First-principles data

Task: estimate the PBE result for TiSnS₄ [#119] (remark: without LO-TO splitting).
Answer: ω_max(Γ) 359 cm-1

Q: What does PBEsol give for Mg₂ZrGeO₆ [#146]?
A: The atomic volume is 11 A^3/atom.

Q: What does PBEsol give for Ni₆Al₂BiSb [#25]?
A: The density of states N(E) averaged over approximately EF ± 0.2 eV is 0.544 states/eV per atom.

Task: estimate the PET-MAD-S 1.6 (machine-learned potential) result for ScBAs₂ [#8] (biaxial ε∥ = -3%, (001) plane).
Answer: atomic volume 17 A^3/atom